Calculated properties

At the r²SCAN level, a Zn atom (bonded to 5 O; 3.85 Å from the defect) at an O vacancy (charge 0; the missing O was bonded to 2 In and 1 Zn; nearest metals Zn at 1.7 Å, In at 1.8 Å, In at 2.3 Å, Ga at 3.2 Å and Ga at 3.2 Å) in InGaZnO4 (amorphous, quench rate = 270 K/ps) (remark: such values missed their lab check; a learned potential made the glass) shows a ⁶⁷Zn quadrupolar coupling constant C_Q of 34.4 MHz and an asymmetry parameter of the nuclear quadrupole interaction of 0.28. At the r²SCAN+rVV10 level, the band of the symmetric Si-Cl stretch of Cl bonded to Si (one mode per cell) at the reacting site after the step SiH2Cl2(g) → SiHCl2* + H* (at neighbouring atoms of two dimers in one row (bare Ge and bare Ge)) on adsorbate-free Si(001)-(2x1) (2.4 nm² cell) (remark: not checked against measurements; this method's intensities are noisy on Si and Ge, and weak ones by twofold or more; the product may have lower forms) shows an out-of-plane IR intensity per cell of 13 km/mol. At the ωB97X-D3(BJ) level, the transition state for gas-phase oxidative addition of H2 to Fe(CO)4 to give FeH2(CO)4 (singlet path, step 2 of 2) shows a magnitude of ν_imag of 439 cm-1 and a total Hirshfeld charge of the reactant 1 fragment of 0.00 e. At the transition-state theory on rev-vdW-DF2//r²SCAN+rVV10 level, the reaction [C4H7O]* + Ru(tmm)(CO)3 → [C4H7O]Ru(tmm)(CO)2* + CO (Ru(tmm)(CO)3 = tricarbonyl(trimethylenemethane)ruthenium) at a full inhibitor layer of butanal (bound by butanal → C4H7O* + ½ H2; 5.6 per nm²), less one molecule per cell, on bare TiN(100) slab (1.78 nm² cell, gas at 10 Pa) (remark: not checked against measurements; from a constrained structure, not a true saddle; with estimated vibrations) shows an Arrhenius parameter E_a for the rate constant from the adsorbed state at 250 °C of 2.35 eV, a base-10 logarithm of the unimolecular rate constant from the adsorbed state in s⁻¹ at 250 °C of -11.4 and a log10 of the reactive sticking probability at 250 °C of -27.0. At the LC-ωPBE-D3(BJ)/SMD//B3LYP-D4 level, the In-O hydrolysis step in acidic wet etching of In2O3 (modeled by the In(OH)2(H2O)-OIn(OH)2(H2O) cluster) with aqueous H3O⁺ (3 further explicit waters, etchant at 1 mol/L, hydrolysis) (remark: this method missed its lab check; the change with temperature is unreliable; the metal has fewer neighbors than in many solids, so may react far more easily than its film; the metal may hold too few waters; ωB97M-V's barriers on metals are below measured ones; forms with a further bridge, which can be much lower, were left out) shows a base-10 logarithm of the per-bond Eyring rate in s⁻¹ at 80 °C and an etchant concentration of 1 mol L⁻¹ of 5.5 and a base-10 logarithm of the per-bond Eyring rate in s⁻¹ at 160 °C and an etchant concentration of 1 mol L⁻¹ of 6.8. At the ωB97M-V//r²SCAN+rVV10 level, the reaction O-H* + HfCp(NMe2)3 → O-Hf(C5H5)(NMe2)2* + HNMe2 (HfCp(NMe2)3 = (cyclopentadienyl)tris(dimethylamido)hafnium) at a full inhibitor layer of butanoic acid (bound by nPrCOOH + OH* → C4H7O2* + H2O; 3.4 per nm²), less one molecule per cell, on amorphous SiO2 with 4.1×10¹⁴ OH/cm² (1.45 nm² cell) (remark: not checked against measurements; one patch of a glass that a learned potential made; the separated products may be too high; the slab has a lower form) shows a reaction energy between isolated reactants and isolated products of -1.84 eV. At the transition-state theory on r²SCAN+rVV10 (no better than guessing on published processes) level, the initial uptake of HfCl4 after the inhibitor aniline (100 Pa; a full layer wherever it stays) on wurtzite CoO(0001) with 5.7 bridging OH per nm² (a model of cobalt's native oxide) versus amorphous SiO2 with 4.1 OH per nm² (precursor at 10 Pa) (remark: this method missed its lab check on sticking probabilities; first steps on ideal surfaces, not a film's selectivity; one patch of a glass that a learned potential made; the slab has a lower form; this approach missed its lab check on selectivity; uptake on oxidised Co may be too high) shows a log₁₀ of the uptake-rate ratio of oxidized Co to SiO2 at 150 °C of 0.0 and a log₁₀ of the uptake-rate ratio of oxidized Co to SiO2 at 250 °C of 0.0. According to ωB97X-D3(BJ), gaseous RuI(CO)⁻ (triplet, anion of: carbonyliodoruthenium) has a zero-point energy of 0.224 eV, a minimum harmonic frequency ω_min of 51 cm-1 and a highest harmonic frequency of 1926 cm-1.